Simulation summary

compound; space group; system; functional; remark; result
orthorhombic platinum tin selenide PtSnSe (100) surface; Pca2₁; thickness t = 12.5 Å; mBEEF; -; E_vac − EF 4.88 eV
Sr3LaFe4O12; Im-3m; neutral Sr vacancy, 40-atom cell; HSE06 hybrid DFT; doubtful; "spin polarization near EF 99.42 %; total spin moment ms of the cell 32 μB"
rhombohedral Mg₂SbAsSe₆; R3; -; r2SCAN+D3(BJ); -; electron effective mass m* 0.53 m_0
PdCu7; Fm-3m; Ag substituting for Pd, 1 in 4; SCAN+rVV10; doubtful: it includes the strain energy of another functional's geometry; substitutional energy 0.96 eV
trigonal ordered Ba₀.₅Ca₀.₅AuAs; P3̄m1; neutral Au monovacancy (V_{Au}), 24-atom supercell, elemental reference states; MACE-MPA-0 (machine-learned potential); -; ΔEf 0.63 eV
rhombohedral ordered Cd₀.₂₅Hg₀.₅Zn₀.₂₅S; R3m; Al dopant on a Zn site (Al_{Zn}), site fraction 1/4; r2SCAN meta-GGA; -; "lattice parameter a 4.098 angstrom; c 40.53 angstrom; mean dopant–neighbour distance over the 4 closest atoms 2.336 angstrom; volumetric strain based on volume per atom 1.341 %"
orthorhombic Ta-Nb-W-Mo compound TaNb₂W₄Mo; Pmmm; -; HSE06 hybrid DFT; -; DOS near EF (about ±0.4 eV) 0.435 states/eV per atom
orthorhombic ordered Cd₀.₅Hg₀.₅S (010) surface; Pmc2₁; thickness t = 7.2 Å; Stillinger-Weber (force field); -; surface energy σ 0.58 J/m^2
Sr2SiO4; Fddd; (010) surface, 7.6 Å film; vdW-DF-cx; -; ionization energy 4.57 eV
monoclinic ordered Hf₀.₆Zr₀.₄S₀.₂Se₁.₈; Cm; ultrathin sheet, 1 ML; rVV10; -; calculated smallest direct gap 0.586 eV
tetragonal Ta-Pd-Al compound TaPd₅Al₄ (110) surface; P4/mmm; thickness t = 8.4 Å; HSE06 hybrid DFT; doubtful: it includes the strain energy of another functional's geometry; surface energy σ 1.50 J/m^2
monoclinic Ge₂Si₃C₂; Cm; neutral C monovacancy (V_{C}) (site 2 of 4), 42-atom supercell, elemental reference states; r2SCAN+SOC; doubtful: it includes the strain energy of another functional's geometry; ΔEf -0.20 eV
MgCdTa2Cu8; P-4m2; -; OFR2; -; DOS near EF (about ±0.4 eV) 0.667 states/eV per atom
Ti3Co5Al2; P4/mmm; (101) surface, 11.4 Å film; DFT (PBEsol); -; surface energy σ 2.83 J/m^2
tetragonal V-Co compound V₇Co; I4/mmm; -; MACE-MPA-0 (machine-learned potential); -; "isotropic shear modulus μ (Hill approximation) 54.28 GPa; Young's modulus (Voigt–Reuss–Hill average) 149.6 GPa; elastic tensor component C11 273.1 GPa; elastic tensor component C12 185.1 GPa; elastic tensor component C13 157.6 GPa; elastic tensor component C33 298.3 GPa"
monoclinic Ti-Pt-Zn compound TiPt₂Zn₂ (001) surface; C2/m; thickness t = 4.4 Å; r2SCAN meta-GGA; -; E_vac − EF 4.50 eV
triclinic barium gallium tin arsenide Ba₂GaSnAs; P1̄; neutral Sn on the As site (Sn_{As}), 30-atom supercell; DFT (PBEsol); doubtful: the moment doesn't fit the electron count, so bands are partly filled on this k-mesh; "total spin moment ms of the cell 0.833 μB; largest local spin magnetic moment μ_spin 0.125 μB"
ScIrAl2; Cmcm; -; r2SCAN+SOC; -; cell volume per atom 17.2 Å³/atom
monoclinic Hg₂AgCu₃Si₂Se₄Te₄; C2; -; HSE06 hybrid DFT; -; "threshold energy for strong absorption (10 per micrometer) 1.920 eV; reflectance R at λ = 589 nm 36.97 %; refractive index at 589 nm 3.880; extinction coefficient at 589 nm 0.898; refractive index at 193 nm 2.052; extinction coefficient at 193 nm 1.923"
monoclinic Mo₃TaSe₇Te; Cm; neutral Se monovacancy (V_{Se}) (site 3 of 7), 24-atom supercell; rVV10; doubtful: it relaxed to a cell whose proportions differ from the given one's by over 8%; DOS near EF (about ±0.4 eV) 0.303 states/eV per atom
orthorhombic BeSiN₂; -; Se dopant on a Be site (Se_{Be}), site fraction 1/8; DFT (PBEsol); -; "calculated maximum bandgap in the neighbourhood of the Fermi energy 1.568 eV; calculated energy separation between the highest filled and lowest empty states 1.568 eV"
tetragonal GaAg₂BS₄ (100) surface; I4̄; thickness t = 13.7 Å; HISS; -; calculated E_gap 2.63 eV
TiAl2; Cmmm; Cd substituting for Al (site 1 of 3), 1 in 24; rMS-RPBEl; -; DOS near EF (about ±0.4 eV) 0.477 states/eV per atom
tetragonal ZnCd₂SeTe₂; I4̄m2; neutral Zn monovacancy (V_{Zn}), 30-atom supercell, elemental reference states; r2SCAN meta-GGA; -; ΔEf 2.90 eV